According to r2SCAN meta-GGA, the GaN2Ti4 (20-21) surface (P63/mmc) has a surface energy γ of 2.0 J m-2.

At the the study of a defect (r2SCAN, against HSE06's band edges) level, Cs_Cd in CdGaNO (Pca21) shows a mid-gap defect formation energy in the most favourable chemical-potential limit of 3.47 eV.

At the r2SCAN+rVV10 level, the Cu4P10Sn (11-20) surface (R3m) shows a surface energy γ of 1.1 J m-2.

According to r2SCAN meta-GGA, GeInSe3 (P-31m) has a net magnetization of 0.0 Bohr magnetons per atom.

According to r2SCAN meta-GGA, Ho2CuS (Cmcm) has a bulk modulus B_0 of 90 GPa.

According to r2SCAN meta-GGA, Sm3Cu4Sn4 (Immm) has an E_f of -0.6 eV/atom.

According to r2SCAN meta-GGA, the N6W5 (11-23) surface (P63/mcm) has a vacuum work function of 4.2 eV.

According to r2SCAN meta-GGA, the In2OY4 (001) surface (P21/m) has a surface energy γ of 1.0 J m-2.

According to r2SCAN meta-GGA, Hf12N7Zr (R-3) has a theoretical density of 12.79 g cm⁻³, an E_hull (compound itself excluded from the hull) of 94 meV per atom, a cohesive energy of 7.11 eV/atom and a DOS(E_F) of 0.58 per eV per atom.

At the r2SCAN+rVV10 level, neutral Vac_Se in Se4Tb3 (I-43d) (remark: 4f moments left out) shows a ΔM_tot per vacancy of 0.00 Bohr magnetons.

According to r2SCAN+rVV10, Sc6Cu2Al (Immm) has a bulk modulus B_0 of 75 GPa.

At the r2SCAN meta-GGA level, the CdCu7In8Te16 (114) surface (I-4) shows a surface energy γ of 0.3 J m-2.

At the r2SCAN+rVV10 level, AsCsSe3 (P21) shows a bulk modulus B_0 of 17 GPa.

At the r2SCAN meta-GGA level, the (11-2) surface of MgHfAu4 (C2/m) shows a vacuum work function of 4.6 eV.

According to r2SCAN meta-GGA, the ε-Cu15Si4 (211) surface has a surface energy γ of 1.6 J m-2.

At the HSE06 hybrid DFT level, Gd(CN2)Cl (P21/m) shows a computed bandgap of 4.6 eV.